Simulation summary

Task: estimate the harmonic transition-state theory on r²SCAN+rVV10//rev-vdW-DF2 result for the fragmentation of adsorbed SiH4 into adsorbed SiH3 and one hydrogen adatom on the Si-terminated (111) face of C54 TiSi2 precovered with chlorine at an areal density of 7.3 atoms/nm² (1.36 nm² cell) (remark: the same calculation in rev-vdW-DF2 missed its lab check on clean surfaces' barriers; the surface itself rearranges; the layer rearranges into a lower form than its reference; an adsorbed state may be short-lived; the layer has a lower arrangement that the search missed; counts from the reactant's rearranged layer; the top may be too high, as its layer is in a higher form than the reactant's; may include a further rebuilding of the surface).
Answer: common logarithm of the rate constant of the back reaction in s⁻¹ per site, at 300 °C and unit coverages 1.8

Q: What does harmonic transition-state theory on rev-vdW-DF2 give for the reaction step from Al(CH3)3F* and RhF5* to Al(CH3)2F* and Rh(CH3)F5* on the Rh(111) facet (remark: this method missed its lab check on barriers; only an estimate, as no saddle converged; further bonds break past the saddle)?
A: The common logarithm of the rate constant of the back reaction in s⁻¹ per site, at 300 °C and unit coverages is 0.8.

Task: estimate the harmonic transition-state theory on r²SCAN+rVV10//rev-vdW-DF2 result for the reaction step from MoOCl3* and AlH3* to AlH3Cl* and MoOCl2* on the Mo(110) facet (remark: the same calculation in rev-vdW-DF2 missed its lab check on barriers; a bond is so stretched that an adsorbate may be little more than its pieces; only an estimate, as no saddle converged; further bonds break past the saddle).
Answer: common logarithm of the rate constant of the back reaction in s⁻¹ per site, at 300 °C and unit coverages 5.7

Q: What does harmonic transition-state theory on optB88-vdW//rev-vdW-DF2 give for dissociation of adsorbed CH2OH into CHOH* and H* on Si-terminated NbSi2(10-12) (remark: the same calculation in rev-vdW-DF2 missed its lab check on barriers; the surface itself rearranges)?
A: The common logarithm of the rate constant of the back reaction in s⁻¹ per site, at 300 °C and unit coverages is 6.0.

Q: What does harmonic transition-state theory on r²SCAN+rVV10//rev-vdW-DF2 give for Mo(NH)I3* dissociation to MoI3* + NH* on β-Mo2N(001) (Mo/N termination) (remark: the same calculation in rev-vdW-DF2 missed its lab check on barriers; only an estimate, as no saddle converged)?
A: The common logarithm of the rate constant of the back reaction in s⁻¹ per site, at 300 °C and unit coverages is 8.7.

Q: What does harmonic transition-state theory on optB88-vdW//rev-vdW-DF2 give for the reaction Ru(dmbd)(CO)3* → Ru(CO)3* + dmbd* on Ru(0001) (dmbd: 2,3-dimethylbutadiene) (remark: the same calculation in rev-vdW-DF2 missed its lab check on barriers; the path may rise further; only an estimate, as no saddle converged)?
A: The common logarithm of the rate constant of the back reaction in s⁻¹ per site, at 300 °C and unit coverages is -1.7 and the log10 of the reactive uptake coefficient per gas-surface collision at T = 300 °C is 0.0.

Task: estimate the harmonic transition-state theory on optB88-vdW//rev-vdW-DF2 result for the reaction CNH* → NH* + C* on Si-terminated tetragonal MoSi2(112) (remark: the same calculation in rev-vdW-DF2 missed its lab check on barriers; the surface itself rearranges; the barrier may be too low, as DFT didn't follow the whole path).
Answer: common logarithm of the rate constant of the back reaction in s⁻¹ per site, at 300 °C and unit coverages 2.1

Task: estimate the harmonic transition-state theory on optB88-vdW//rev-vdW-DF2 result for the reaction Al(C2H5)(Cp)* → Al(Cp)* + C2H5* on Al-terminated θ-CuAl2(001) (remark: the same calculation in rev-vdW-DF2 missed its lab check on barriers; the path may not begin at the reactant's pose).
Answer: common logarithm of the rate constant of the back reaction in s⁻¹ per site, at 300 °C and unit coverages 7.4

Q: What does harmonic transition-state theory on r²SCAN+rVV10//rev-vdW-DF2 give for the dissociation of adsorbed SiClCH2CHCH2 into adsorbed SiCH2CHCH2 and Cl on the Ni/Si-terminated NiSi(111) surface (remark: the same calculation in rev-vdW-DF2 missed its lab check on barriers; a pose that displaces a surface atom is lower)?
A: The common logarithm of the rate constant of the back reaction in s⁻¹ per site, at 300 °C and unit coverages is 7.2.